Simulation summary

At the r2SCAN on r2SCAN+rVV10 geometries level, a Ta atom (in Cl3Ta; bonded to 3 Cl, and to 4 Ta of the surface) of reacted TaCl5 (split into Cl3Ta (on Ta) and 2 × Cl (on Ta)) on pristine Ta(110) (coverage 0.81 per nm²) (remark: other products may be lower) shows a ground-state partial charge on Ta from Bader analysis of 0.82 e, a final-state partial charge on Ta from Bader analysis, including the charge of the core hole of 0.34 e and an increase in the adsorbate's Bader electron population with the core hole (an overestimate of the charge transfer) of 1.34.